Simulation summary

polar Pca2₁ phase of HfO2 doped with N on 3.12% of anion sites and compensated by vacancies on 1.56% of O sites, stress-free, Hf32O61N2 cell, lowest unconstrained path found for polarization reversal in 32 formula units / r²SCAN+rVV10 / volume per cation site (at the transition state): 33.01 Å³ / computed band gap (at the transition state): 3.86 eV
Y-substituted wurtzite Al0.75Sc0.25N (16.7% cation-site substitution), (0001) film at +3% biaxial strain, one quasi-random Al28Sc12Y8N48 cell / r²SCAN+rVV10 / volume per cation site: 25.01 Å³ / c/a ratio: 1.404 / mean internal parameter u: 0.4206 / mean in-plane stress (positive if tensile): 6.4 GPa
La-substituted wurtzite AlN (16.7% cation-site substitution), stress-free, one quasi-random Al40La8N48 cell / r²SCAN+rVV10 / volume per cation site: 23.68 Å³ / c/a ratio: 1.600 / mean internal parameter u: 0.3824
La-substituted wurtzite Al0.67Sc0.33N (16.7% cation-site substitution), (0001) film at 0% biaxial strain, one quasi-random Al24Sc16La8N48 cell, uniform polarization reversal through the layered hexagonal structure / r²SCAN+rVV10 / volume per cation site (at the transition state): 24.59 Å³ / c/a ratio (at the transition state): 1.424 / computed band gap (at the transition state): 1.56 eV
polar orthorhombic (Pca21) ZrO2 with Ge on 6.25% of the cation sites, (111) film at +1% biaxial strain, one quasi-random Zr30Ge2O64 cell, lowest unconstrained path found for polarization reversal in 32 formula units / r²SCAN+rVV10 / volume per cation site (at the transition state): 34.09 Å³ / computed band gap (at the transition state): 4.54 eV
wurtzite GaN with Sc on 66.7% of the cation sites, stress-free, one quasi-random Sc32Ga16N48 cell, lowest unconstrained path found for polarization reversal in 48 formula units / r²SCAN+rVV10 / volume per cation site (at the transition state): 25.12 Å³ / c/a ratio (at the transition state): 1.276 / computed band gap (at the transition state): 1.56 eV
polar orthorhombic (Pca21) HfO2 with Sr on 3.12% of the cation sites and compensating vacancies on 1.56% of the O sites, (001) film at -1% biaxial strain, one quasi-random Hf31SrO63 cell, lowest unconstrained path found for polarization reversal in 32 formula units / r²SCAN+rVV10 / volume per cation site (at the transition state): 32.95 Å³ / computed band gap (at the transition state): 4.29 eV
NaCl-type AlN with 25% Ca and 12.5% V substitution on the cation sublattice, stress-free, one quasi-random Al30Ca12V6N48 cell / r²SCAN+rVV10 / volume per cation site: 20.62 Å³
polar orthorhombic (Pca21) HfO2 with Ca on 6.25% of the cation sites and compensating vacancies on 3.12% of the O sites, stress-free, one quasi-random Hf30Ca2O62 cell, uniform polarization reversal with the polar and spacer layers swapping roles / r²SCAN+rVV10 / volume per cation site (at the transition state): 33.48 Å³ / computed band gap (at the transition state): 4.27 eV
Mg-Zr co-doped wurtzite GaN with 16.7% Mg and 16.7% Zr on the cation sites, stress-free, one quasi-random Ga32Mg8Zr8N48 cell, lowest unconstrained path found for polarization reversal in 48 formula units / r²SCAN+rVV10 / volume per cation site (at the transition state): 24.79 Å³ / c/a ratio (at the transition state): 1.590 / computed band gap (at the transition state): 1.88 eV
polar orthorhombic (Pca21) ZrO2 with Gd on 6.25% of the cation sites and F on 3.12% of the anion sites, stress-free, one quasi-random Zr30Gd2O62F2 cell, uniform polarization reversal with oxygen crossing the cation planes, through Pbcm / r²SCAN+rVV10 (remark: 4f levels left out) / volume per cation site (at the transition state): 33.61 Å³ / computed band gap (at the transition state): 4.48 eV
polar orthorhombic (Pca21) Hf0.5Zr0.5O2 with Fe on 6.25% of the cation sites and compensating vacancies on 1.56% of the O sites, stress-free, one quasi-random Hf15Zr15Fe2O63 cell, uniform polarization reversal through the tetragonal structure / r²SCAN+rVV10 (remark: the tetragonal structure is distorted) / volume per cation site (at the transition state): 33.40 Å³ / computed band gap (at the transition state): 2.02 eV
Sc-substituted wurtzite AlN (41.7% cation-site substitution), (0001) film at 0% biaxial strain, one quasi-random Al28Sc20N48 cell, lowest unconstrained path found for polarization reversal in 48 formula units / r²SCAN+rVV10 / volume per cation site (at the transition state): 23.62 Å³ / c/a ratio (at the transition state): 1.507 / computed band gap (at the transition state): 3.13 eV
Sc-substituted wurtzite AlN (16.7% cation-site substitution), (0001) film at -2% biaxial strain, one quasi-random Al40Sc8N48 cell, lowest unconstrained path found for polarization reversal in 48 formula units / r²SCAN+rVV10 / volume per cation site (at the transition state): 21.92 Å³ / c/a ratio (at the transition state): 1.672 / computed band gap (at the transition state): 3.97 eV
antipolar Pbca phase of Hf0.5Zr0.5O2 with Ga substituted on 12.5% of the cation sites and 3.12% of the O sites vacant for charge compensation, stress-free, one quasi-random Hf14Zr14Ga4O62 cell / r²SCAN+rVV10 / volume per cation site: 32.76 Å³
zb-GaN:Er with Er on 8.33% of cation sites, stress-free, one quasi-random Ga44Er4N48 cell / r²SCAN+rVV10 / volume per cation site: 23.51 Å³
polar orthorhombic (Pca21) ZrO2 with Mg on 3.12% of the cation sites and compensating vacancies on 1.56% of the O sites, (001) film at -1% biaxial strain, one quasi-random Zr31MgO63 cell, uniform polarization reversal with the polar and spacer layers swapping roles / r²SCAN+rVV10 / volume per cation site (at the transition state): 33.46 Å³ / computed band gap (at the transition state): 4.26 eV
Zn-V co-doped wurtzite AlN with 25% Zn and 12.5% V on the cation sites, stress-free, one quasi-random Al30Zn12V6N48 cell, lowest unconstrained path found for polarization reversal in 48 formula units / r²SCAN+rVV10 / volume per cation site (at the transition state): 22.00 Å³ / c/a ratio (at the transition state): 1.605 / computed band gap (at the transition state): 0.39 eV
Hf0.5Zr0.5O2:La (6.25 cat%) in the monoclinic P21/c phase with compensating V_O on 1.56% of sites, clamped to the polar phase's (001) plane at 0% biaxial strain, in its own lowest orientation, one quasi-random Hf15Zr15La2O63 cell / r²SCAN+rVV10 / volume per cation site: 34.92 Å³ / mean in-plane stress (positive if tensile): -0.8 GPa
h-BN-like bulk Al0.67Sc0.33N (layers kept flat) with 6.25% of the cations replaced by Be and 2.08% of the N atoms removed for charge compensation, stress-free, one quasi-random Al29Sc16Be3N47 cell / r²SCAN+rVV10 / volume per cation site: 21.65 Å³ / c/a ratio: 1.257
Pca2₁ HfO2, (001) film at 0% biaxial strain, lowest unconstrained path found for polarization reversal in 32 formula units / r²SCAN+rVV10 / volume per cation site (at the transition state): 33.15 Å³ / computed band gap (at the transition state): 5.07 eV
polar orthorhombic ZrO2 doped with 6.25% Y (cation-site basis) with both compensating (1.56%) and uncompensated (1.56%) vacancies on the O sites, stress-free, one quasi-random Zr30Y2O62 cell / r²SCAN+rVV10 / volume per cation site: 34.16 Å³ / mean polar displacement of the anions from their fluorite sites: 0.269 Å
Sc-substituted wurtzite GaN (33.3% cation-site substitution), (0001) film at -1% biaxial strain, one quasi-random Ga32Sc16N48 cell, uniform polarization reversal through the layered hexagonal structure / r²SCAN+rVV10 / volume per cation site (at the transition state): 22.73 Å³ / c/a ratio (at the transition state): 1.507 / computed band gap (at the transition state): 2.61 eV
antipolar Pbca phase of HfO2 with Ba substituted on 3.12% of the cation sites and 1.56% of the O sites vacant for charge compensation, clamped to the polar phase's (001) plane at 0% biaxial strain, in its own lowest orientation, one quasi-random Hf31BaO63 cell / r²SCAN+rVV10 / volume per cation site: 33.41 Å³ / mean in-plane stress (positive if tensile): 1.4 GPa
polar orthorhombic (Pca21) ZrO2 with Y on 6.25% of the cation sites and Nb on 6.25% of the cation sites, (001) film at 0% biaxial strain, one quasi-random Zr28Y2Nb2O64 cell / r²SCAN+rVV10 / volume per cation site: 34.04 Å³ / mean polar displacement of the anions from their fluorite sites: 0.284 Å / mean in-plane stress (positive if tensile): 0.0 GPa
monoclinic (P21/c) ZrO2 with N on 3.12% of the anion sites and compensating vacancies on 1.56% of the O sites, clamped to the polar phase's (111) plane at 0% biaxial strain, in its own lowest orientation, Zr32O61N2 cell / r²SCAN+rVV10 (remark: the monoclinic phase is strongly distorted) / volume per cation site: 35.58 Å³ / mean in-plane stress (positive if tensile): 3.3 GPa
o-ZrO2 (Pca21) with 6.25 cation % Y filled layer by layer into adjacent cation planes stacked along [001] and compensating vacancies at 1.56% of the O positions, stress-free, Zr30Y2O63 cell, uniform polarization reversal with oxygen crossing the cation planes, through Pbcm / r²SCAN+rVV10 / volume per cation site (at the transition state): 33.41 Å³ / computed band gap (at the transition state): 3.41 eV
Gd-substituted wurtzite Ga0.75Sc0.25N (12.5% cation-site substitution), stress-free, one quasi-random Ga30Sc12Gd6N48 cell, lowest unconstrained path found for polarization reversal in 48 formula units / r²SCAN+rVV10 (remark: 4f levels left out) / volume per cation site (at the transition state): 25.90 Å³ / c/a ratio (at the transition state): 1.541 / computed band gap (at the transition state): 2.27 eV
Zn-V co-doped wurtzite AlN with 4.17% Zn and 2.08% V on the cation sites, stress-free, one quasi-random Al45Zn2VN48 cell, uniform polarization reversal through the layered hexagonal structure / r²SCAN+rVV10 / volume per cation site (at the transition state): 19.74 Å³ / c/a ratio (at the transition state): 1.303 / computed band gap (at the transition state): 0.80 eV
monoclinic (P21/c) Hf0.5Zr0.5O2 with Be on 3.12% of the cation sites and compensating vacancies on 1.56% of the O sites, clamped to the polar phase's (111) plane at 0% biaxial strain, in its own lowest orientation, one quasi-random Zr16Hf15BeO63 cell / r²SCAN+rVV10 (remark: the monoclinic phase is strongly distorted) / volume per cation site: 35.12 Å³ / mean in-plane stress (positive if tensile): 3.6 GPa
Pca2₁ Hf0.5Zr0.5O2, (111) film at +3% biaxial strain, one quasi-random Hf16Zr16O64 cell, uniform polarization reversal through the tetragonal structure / r²SCAN+rVV10 (remark: the tetragonal structure is no minimum here, so the path may pass by others) / volume per cation site (at the transition state): 34.30 Å³ / computed band gap (at the transition state): 4.67 eV
layered hexagonal (held flat) AlN with Nd on 8.33% of the cation sites, stress-free, one quasi-random Al44Nd4N48 cell / r²SCAN+rVV10 / volume per cation site: 21.04 Å³ / c/a ratio: 1.282